Computed values

| compound | symmetry | functional | remark | result |
|---|---|---|---|---|
| Hf4C2SiSn | P-6m2, No. 187 | DFT (r2SCAN) | - | E_form -0.87 eV per atom |
| HfNiGa | I4mm, No. 107 | DFT (PBEsol) | without LO-TO splitting | highest Γ-point phonon frequency 206 cm⁻¹ |
| Ga4Al2As3P3 | P3m1 | PET-OMAD-S (machine-learned potential) | - | frequency of the lowest Γ-point optical mode (negative values denote imaginary frequencies) 39.35 cm⁻¹; average lattice thermal conductivity at 300 K 29.07 W/(m K); lattice thermal conductivity κ_⊥ (normal to c) at 300 K 33.70 W/(m K); lattice thermal conductivity κ_L along c at 300 K 19.80 W/(m K); Tr(κ_L)/3 at 300 K with zero isotopic mass variance 29.67 W/(m K) |
| Cs3AuBr2 | I4/mmm, No. 139 | rev-vdW-DF2 | - | frequency of the lowest Γ-point optical mode (negative values denote imaginary frequencies) 20.31 cm⁻¹ |
| Cs3Ag2I | P4/mmm, No. 123 | SevenNet-l3i5 (machine-learned potential) | - | E_form -0.47 eV per atom |
| CsAg2YCl6 | R-3, No. 148 | TM | doubtful | direction-averaged hole mass m_h (harmonic mean) 3.237 mₑ |
| ZrHfNbN3 | P3m1, No. 156 | DFT (PBEsol) | - | N(E) within ~0.2 eV of E_F 0.342 states/eV per atom; G_H 167.4 GPa; VRH-averaged elastic modulus E 421.6 GPa; c11 498.6 GPa; c12 158.4 GPa; c13 214.8 GPa |
| 2H-Au | - | DFT (r2SCAN) | without LO-TO splitting | highest Γ-point phonon frequency 134 cm⁻¹ |